Simulation summary

Compound & Case & Theory & Remark & Result \\
\hline
fcc Cu(111) / 3 atomic planes of hcp Ti(0001) / 7 atomic planes of N-terminated rock-salt TiN(111) / fcc Cu(111) junction & listed from the bottom up, matched at 13:9:9:13 surface cells, strained by up to 2.1%, each crystal's close-packed rows turned from the last one's by 14° then 0° then 14°, the two leads aligned & RPBE & the same calculation in r2SCAN missed its lab check; an idealized interface & work of adhesion (between the lower Cu and the Ti) 2.63 J/m²; work of adhesion (between the Ti and the TiN) 6.32 J/m²; W$_{ad}$ between the TiN and the upper Cu 0.89 J m-2 \\
fcc Ir(111) / 4 atomic planes of Mo2N (fcc metal with ordered N in half of its octahedral holes)(001) / fcc Ir(111) junction & stack listed bottom to top, 17:6:17 surface unit cells, maximum strain 2.1%, twist between close-packed rows of successive crystals 4° then 4°, leads aligned & DFT-PBEsol & the same calculation in r2SCAN missed its lab check; an idealized interface; a layer is distorted or partly rebuilt; a lower structure may exist & W$_{ad}$ between the Mo$_2$N and the upper Ir 4.35 J m-2 \\
C54 TiSi2(001) / one sheet of graphene / C54 TiSi2(001) junction & listed from the bottom up, matched at 1:4:1 surface cells, strained by up to 1.8%, each crystal's close-packed rows turned from the last one's by 29° then 29°, with a the shortest axis and c the longest, taking the sheet's zigzag rows & rev-vdW-DF2 & the same calculation in r2SCAN missed its lab check; an idealized interface & work of adhesion (between the graphene and the upper TiSi2) 0.54 J/m² \\
hcp Ru(0001) / 11 atomic planes of Ta-terminated rock-salt TaN(111) / hcp Ru(0001) junction & bottom-up layer order, 4:3:4 surface meshes in the common cell, largest strain 0.3%, in-plane misorientation of close-packed rows 30° between layers 1 and 2 and 30° between layers 2 and 3 & DFT (r2SCAN) & this method missed its lab check; an idealized interface & W$_{ad}$ between the TaN and the upper Ru 5.86 J m-2 \\
hcp Ru(0001) (bottom) / PdSi(010) in the MnP structure (top) & bottom-to-top order, 16:3 surface-cell match, maximum strain 1.6%, 9° twist between close-packed rows of successive crystals & DFT-PBEsol & the same calculation in r2SCAN missed its lab check; an idealized interface; a lower structure may exist & Ru/PdSi work of adhesion, Ru lower and PdSi upper 3.87 J m-2 \\
the CsCl-type NiAl(110) / CsCl-type RuAl(110) junction & listed from the bottom up, strained by up to 2.1%, close-packed rows parallel & DFT (r2SCAN) & this method missed its lab check; an idealized interface; it has moments that may be an artifact & work of adhesion W$_{ad}$ of the NiAl (lower)/RuAl (upper) interface 4.50 J m-2 \\
bcc Mo(110) / fluorite PtAl2(110) junction & bottom-to-top order, 14:4 surface-cell match, maximum strain 2.5%, 14° twist between close-packed rows of successive crystals & RPBE & the same calculation in r2SCAN missed its lab check; an idealized interface & Mo/PtAl$_2$ work of adhesion, Mo lower and PtAl$_2$ upper 2.77 J m-2 \\
coincidence interface of Pnma NiSi(010) with two sheets of graphene & 4:21 coincidence cell, 12.6° rotation, graphene strained 2.4% and 1% & rev-vdW-DF2 & the same calculation in r2SCAN missed its lab check; an idealized interface; a lower structure may exist & work of adhesion, W$_{ad}$ 0.33 J m-2; work of separation with each face keeping its interfacial atoms 0.35 J m-2 \\
the fcc Cu(111) / 4 atomic planes of rock-salt TaN(001) / fcc Cu(111) junction & listed from the bottom up, matched at 5:3:5 surface cells, strained by up to 2.8%, each crystal's close-packed rows turned from the last one's by 14° then 14°, the two leads aligned & RPBE & the same calculation in r2SCAN missed its lab check; an idealized interface & W$_{ad}$ between the TaN and the upper Cu 1.22 J m-2 \\
CsCl-type NiAl(110) / C54 TiSi2(001) junction & stack given bottom-up, 8 surface cells matched to 5, strains of up to 1.9%, close-packed rows twisted 24° from one crystal to the next, shortest axis a, longest axis c & DFT (r2SCAN) & this method missed its lab check; an idealized interface & work of adhesion W$_{ad}$ of the NiAl (lower)/TiSi$_2$ (upper) interface 2.72 J m-2 \\
bcc Mo(110) / bcc W(110) junction & listed from the bottom up, strained by up to 0.3%, each crystal's close-packed rows turned from the last one's by 32° & RPBE & the same calculation in r2SCAN missed its lab check; an idealized interface & W$_a$ for W over Mo 4.64 J m-2 \\
hcp Ru(0001) / Al-terminated θ-CuAl2(110) junction & layers bottom-up, 3:1 surface cells, max. strain 2.3%, close-packed directions parallel & DFT-PBEsol & the same calculation in r2SCAN missed its lab check; an idealized interface & Ru/CuAl$_2$ work of adhesion, Ru lower and CuAl$_2$ upper 3.75 J m-2 \\